A Zn atom (bonded to 4 O; 3.66 Å from the defect) at an O vacancy holding one H (charge -1; as H on metal; the missing O was bonded to 2 Ga and 1 Zn; nearest metals Ga at 1.5 Å, Ga at 1.6 Å, Zn at 2.0 Å, Ga at 3.5 Å and Zn at 3.5 Å) in non-crystalline In–Ga–Zn oxide with [In]:[Ga]:[Zn] = 1:3:2 was studied in DFT-r2SCAN (remark: such values missed their lab check; a learned potential made the glass; metals trap two of the electrons, and in HSE06 such forms are almost never as stable as charge +1), where its ⁶⁷Zn C_Q equals -25.8 MHz and its EFG asymmetry parameter η equals 0.07.